- wurtzite ZnO in P63mc, N on O's site next to interstitial Li, charge +1, spin 1/2, about Cs symmetry, nucleus: Zn with 3 O at 1.97 to 2.00 Å and 1 N at 1.98 Å, 1.98 Å from the atom with the most spin: PBEsol on HSE06 geometries quadrupole coupling eQVzz/h of ⁶⁷Zn 10.5 MHz, net spin on the atom (in its Voronoi cell) 0.042 electrons